Compound	Space group	System	Method	Remark	Result
CuAu-I ordered InGaAs2	P-4m2	Te on As's site next to a vacancy of Ga, In and Ga in alternate (001) planes (the real alloy is mostly random), charge -2, atom: As with 1 Ga at 2.43 Å and 2 In at 2.60 Å, 2.2 Å from the defect	PBEsol ΔSCF on r2SCAN geometries	such values missed their lab check; one k-point can split like atoms by about 0.3 eV	ΔEB(As 3d) relative to the perfect crystal -0.88 eV
bare Co(0001)	-	O atom (bonded to C, and to 3 Co of the surface) of intact adsorbed acetone, coverage 1.19 per nm²	r2SCAN+rVV10	-	interatomic distance between bonded O and C atoms 1.37 Å; distance from O to the nearest surface Co atom 2.02 Å; d_max(O–Co) to the surface 2.06 Å; vertical distance above the highest heavy atom of the adsorbate-free surface 1.5 Å
bare Cu2O(111)	-	etch step HBr(g) → Br (on 1 Cu) + H (on 1 O), with the surface's Cu-Cu formed, and Cu-Cu parted (HBr splitting its H-Br bond, starting over Cu and O), 1.24 nm² cell	r2SCAN+rVV10	not checked against measurements; no saddle was found; the surface is metastable, as it has a lower form	activation energy relative to the start of the reaction path 0.00 eV
(Mg, Ta) co-doped monoclinic Hf0.5Zr0.5O2 (P21/c) with 3.12% Mg and 6.25% Ta on the cation sites	-	stress-free, one quasi-random Zr15Hf14Ta2MgO64 cell	r2SCAN+rVV10	not checked against measurements	Hill-averaged bulk modulus 177 GPa; VRH shear modulus 96 GPa
Al on the Ga sublattice near the interface of an Al0.25Ga0.75N film pseudomorphic to GaN(0001)	-	6.2 Å into the GaN from interface 1, the Ga face, (0001), of GaN against Al0.25Ga0.75N, at a site bonded to 4 N, Fermi level at the VBM of GaN, against fcc Al and α-Ga	HISS	one site in one model; a hybrid's energy for a metal is a doubtful reference; not checked against measurements	E_f (q = 0) -1.94 eV
amorphous Ga-Zn mixed oxide with a molar Ga-to-Zn ratio of 1:5	-	O atom (bonded to 4 Zn; 3.96 Å from the defect) at an O vacancy (charge 0; the missing O was bonded to 2 Ga and 1 Zn; nearest metals Ga at 1.3 Å, Ga at 1.5 Å, Zn at 2.6 Å, Zn at 3.1 Å and Zn at 3.1 Å)	r2SCAN meta-GGA	not checked against measurements; a learned potential made the glass; with the core hole its sign may differ	O 1s binding energy shift without final-state effects, relative to the O average in the defect-free film 0.18 eV; initial-state oxygen 1s core-electron binding energy minus that of the same atom without the defect 0.19 eV
amorphous In-Zn mixed oxide with a molar In-to-Zn ratio of 1:5	-	O atom (bonded to 4 Zn; 3.37 Å from the defect) at two interstitial H from a split H2 (charge 0; as one H on metal and a hydroxyl; the metals nearest to either H are Zn at 1.6 Å, Zn at 2.4 Å, Zn at 2.5 Å, In at 2.6 Å and In at 2.7 Å)	r2SCAN meta-GGA	such values missed their lab check; a learned potential made the glass; includes a lasting rearrangement of the glass	¹⁷O C_Q -1.80 MHz; electric-field-gradient (EFG) asymmetry η 0.44
LaCl3(10-10)	-	reaction La* + 3 Cl* + SMe2(g) → La vacancy + LaCl3(SMe2)(g) at a top La atom (originally bonded to 8 Cl), 1.96 nm² cell	HSE06-D3(BJ)//r2SCAN+rVV10	not checked against measurements	overall reaction energy, normalized per atom removed 3.98 eV
SiH3N(CH3)2* → N(CH3)2* + SiH3* on HfSi(210) (Si-term., b < c < a)	-	-	RPBE//rev-vdW-DF2	-	activation energy from the adsorbed reactant 0.65 eV; ETS relative to the gas-phase reactant 0.04 eV
baddeleyite-type HfO2	-	In on the Hf site complexed with Nb on the Hf site, net spin 0 μB at charge 0 and 1 μB at charge -1	DD-r2SCAN	the host also self-traps holes; such values missed their lab check	0 K emission peak width (FWHM) for capture of a VBM hole by the -1 charge state 0.57 eV
amorphous In-Ga mixed oxide with a molar In-to-Ga ratio of 1:5	-	O atom (of a hydroxyl; neighbours Ga at 1.89 Å (which has 4 O), Ga at 2.00 Å (5 O); H at 0.967 Å; 0.97 Å from the defect) at interstitial H (charge +1; as a hydroxyl; nearest metals Ga at 2.5 Å, Ga at 2.5 Å, Ga at 2.7 Å, Ga at 2.8 Å and Ga at 3.1 Å), 1 eV broadening, energy scale calibrated to ZnO's measured peak	r2SCAN with a full core hole	not checked against measurements; a learned potential made the glass	O K-edge absorption intensity at the top of peak 1 of 4 (as a cross section) 1.63 Mb; peak absorption cross section at the oxygen K edge (2nd peak out of 4) 0.74 Mb; O K-edge NEXAFS cross section at the 3rd of 4 maxima 0.59 Mb; O K-edge absorption cross section at the 4th of 4 peaks 0.54 Mb
rutile TiO2	P42/mnm	Ru on Ti's site, charge 0, spin 1, about D2h symmetry, nucleus: Ti with 6 O at 1.91 to 1.99 Å, 2.93 Å from the atom with the most spin, mean of 2 alike	r2SCAN on HSE06 geometries	not checked against measurements; the sign means little, as η is near 1	CQ(⁴⁷Ti) -13.9 MHz
the reaction HCOOH* → HCOO* + H* on Ru(0001) precovered with 3.1 Me-amd per nm²	-	1.59 nm² cell, Me-amd: N,N'-dimethylacetamidinate	harmonic transition-state theory on optB88-vdW//rev-vdW-DF2	the same calculation in rev-vdW-DF2 missed its lab check on clean surfaces' barriers	log10 of the forward rate constant in s⁻¹ at 200 °C 11.9; log10 of the forward rate constant in s⁻¹ at 300 °C 11.9; log10 of the forward rate constant in s⁻¹ at 400 °C 11.9; log10 kb (s⁻¹ per site, unit coverages) at 300 °C 4.3
interstitial H in amorphous In-Sb oxide (In:Sb = 5:1)	-	charge -1, with H bonded to In at 1.76 Å, In at 2.02 Å, and 2.29 Å from the nearest O	r2SCAN meta-GGA	a learned potential made the glass; this method's wavenumbers just missed their lab check	wavenumber of the stiffest harmonic H mode 1672 cm-1; Bader net charge on hydrogen -0.39 e
reaction WH2Cp2* → WHCp2* + H* on W(110)	-	-	rev-vdW-DF2	this method missed its lab check; an adsorbate's ring lies on the surface, and has nearly left its metal; it probably has a faster way to split	activation energy from the adsorbed reactant 0.25 eV
SiH2I/Mo3Si(110) (Si termination, N(CH3)2 precoverage 3.7 nm⁻²)	-	1.35 nm² cell	rev-vdW-DF2	this method missed its lab check on clean surfaces; an adsorbed state may be short-lived; the search may have missed a lower arrangement of the layer	adsorption energy penalty vs. the clean surface (positive = weaker binding) 0.20 eV
gaseous PtCl2(cod)	-	name: dichloro(1,5-cyclooctadiene)platinum	G0W0@ωB97X-D3(BJ)//ωB97X-D3(BJ)	not checked against measurements	ionization energy of occupied level 1, counted from the highest, degenerate levels grouped 9.2 eV; ionization energy of occupied level 2, counted from the highest, degenerate levels grouped 9.6 eV; ionization energy of occupied level 3, counted from the highest, degenerate levels grouped 9.7 eV; ionization energy of occupied level 4, counted from the highest, degenerate levels grouped 9.8 eV; ionization energy of occupied level 5, counted from the highest, degenerate levels grouped 10.6 eV; ionization energy of occupied level 6, counted from the highest, degenerate levels grouped 10.9 eV
O on C's site with added H near the interface of nitrided SiO2 on the polar faces of 4H-SiC	-	6.8 Å into the 4H-SiC from interface 1, the Si face, (0001), of 4H-SiC against nitrided SiO2	HISS	one site in one model; the passivant doesn't stay bonded at the defect; the same calculation in HSE06 missed its lab check	trap energy ET − EV for the +3/+1 transition, with EV of 4H-SiC 0.59 eV; trap energy ET − EV for the +1/0 transition, with EV of 4H-SiC 3.23 eV; trap energy ET − EV for the 0/-1 transition, with EV of 4H-SiC 3.48 eV
amorphous In-Ga-Zn-O (In:Ga:Zn = 2:1:3)	-	O atom (bonded to 2 Ga and 2 Zn; 3.03 Å from the defect) at an O vacancy holding one H (charge -1; as H on metal; the missing O was bonded to 2 In and 2 Zn; nearest metals Zn at 1.7 Å, In at 1.8 Å, Zn at 2.0 Å, In at 2.4 Å and In at 3.5 Å)	LAK on r2SCAN geometries	such values missed their lab check; a learned potential made the glass; it may ionize in a larger cell; metals trap two of the electrons, and in HSE06 such forms are almost never as stable as charge +1	¹⁷O C_Q 4.27 MHz
AlN	-	Li on the Al site complexed with a H interstitial, charge +1, spin 1, about Cs symmetry, nucleus: Al with 4 N at 1.86 to 1.94 Å and 1 Li at 2.54 Å, 1.94 Å from the atom with the most spin, mean of 2 alike	PBEsol on HSE06 geometries	the ground state is unsure	aluminum-27 nuclear quadrupole coupling eQV_zz/h 7.26 MHz; N↑ − N↓ in the atom's Voronoi cell 0.003 electrons
Sn_4/TaC(100) (clean surface)	-	lowest form found, unreacted with the surface	DFT (PBEsol)	the same calculation in r2SCAN+rVV10 missed its lab check; the program warned about an electronic state	energy released per atom on forming the adsorbed cluster from free gas-phase atoms (positive if exothermic) 3.86 eV
a single Co adatom on Al(111) with Zn in a quarter of its top layer	-	-	transition-state theory on PBEsol with r2SCAN+rVV10's prefactor	not checked against measurements; a lower site may have been missed; the adatom is metastable, as it's lower once it enters or rearranges the surface; functionals disagree on its spin; the added element's arrangement is assumed	hop frequency per pathway in the easiest direction at 25 °C 520000 s⁻¹; hop frequency per pathway in the easiest direction at 100 °C 1.3e+07 s⁻¹; hop frequency per pathway in the easiest direction at 250 °C 5e+08 s⁻¹; hop frequency per pathway in the easiest direction at 400 °C 3.8e+09 s⁻¹
8-cation-layer CeO2(110) slab (fluorite, Fm-3m) in vacuum	-	at +2% biaxial strain, bare	r2SCAN+rVV10	not checked against measurements; the k-mesh can miss a band edge	E_vac − E_VBM averaged over both surfaces 5.17 eV; χ (mean of both faces) 3.42 eV; calculated electronic band gap (counting any surface states) 1.75 eV
gas-phase formation of Re(CH3O)Cl4 and HCl from ReCl5 and CH3OH by protonolysis	-	-	r2SCAN-D4//ωB97X-D3(BJ)	the same calculation in ωB97M-V missed its lab check on activation energies; strong spin-orbit coupling is left out	activation enthalpy ΔH‡ at 298 K for the triplet pathway from isolated reactants -20.9 kJ/mol
α-quartz SiO2	No. 154	Ag on the Si site, net spin 0 μB at charge -1 and 1 μB at charge -2	HISS	-	ΔQ (-1/-2) 9.69 amu^½ Å; largest shift in atomic position between the relaxed -1 and -2 charge states 0.68 Å
gaseous ScEt3	-	name: triethylscandium	CCSD(T)//ωB97X-D3(BJ)	not checked against measurements	vertical ionization energy 7.95 eV; adiabatic IP 7.23 eV; adiabatic EA (anion rearranges during geometry optimization) 0.44 eV; VDE of the rearranged anion 0.86 eV
otherwise hydrogen-terminated Si(110) surface	-	reaction SnH3* + H* → SnH2* + H2(g) (elimination from an adsorbed fragment; the group's H leaves with the other site's H) at two bonded surface atoms (Ge-SnH3 and Ge-H), 1.25 nm² cell	HSE06-D3(BJ)//r2SCAN+rVV10 with a ωB97M-V cluster correction	not checked against measurements; the path's product lies well above the lowest	ΔE_rxn (to separated products) 1.58 eV; energy change to the adsorbed products, before desorption 1.46 eV; ΔE for desorption of the volatile product 0.11 eV
amorphous In-Ga-Zn-O (In:Ga:Zn = 4:2:3)	-	O atom (bonded to 2 In and 1 Ga; 3.18 Å from the defect) at an O vacancy with one H 3.5 Å away (charge -1; as H on metal; the missing O was bonded to 3 In and 1 Zn; the metals nearest to the vacant site are In at 1.9 Å, In at 2.2 Å, In at 2.2 Å, In at 2.4 Å and Zn at 2.9 Å)	LAK on r2SCAN geometries	such values missed their lab check; a learned potential made the glass; it may ionize in a larger cell; metals trap two of the electrons, and in HSE06 such forms are almost never as stable as charge +1	¹⁷O C_Q 3.58 MHz
the gas-phase ion-pair formation e⁻ + NbF4(OtBu) → NbF3(OtBu)⁺ + F⁻ + e⁻	-	-	r2SCAN-D4//ωB97X-D3(BJ)	not checked against measurements	thermodynamic threshold energy at 0 K 8.85 eV
hafnon (HfSiO4)	-	P on the Si site complexed with Y on the Hf site, charge -1, spin 1/2, about C1 symmetry, nucleus: Y with 8 O at 2.22 to 2.41 Å, part of the defect, 3.79 Å from the atom with the most spin	HSE06 hybrid DFT	this charge is never the stable one	N↑ − N↓ in the atom's Voronoi cell 0.001 electrons; integrated p spin density inside the atomic PAW sphere 0.001 electrons; atomic d spin population ρd (PAW sphere) 0.001 electrons
Ca interstitial in a-InGaZnO4	-	charge +2, mean over cells	r2SCAN meta-GGA	not checked against measurements; a learned potential made the glass; a lower path may be missing	migration barrier over 10 Å from the lowest-energy site 2.71 eV
AlMe2(OiPr) adsorbed on fluorinated bixbyite In2O3(111), with 3.4 bridging F per nm²	-	coverage 0.56 per nm², intact	r2SCAN+rVV10	not checked against measurements; counts from the monomer, though the vapour can be largely dimers; at best metastable, as a reacted form is lower in r2SCAN+rVV10	energy of adsorption, negative when adsorption is favorable -2.95 eV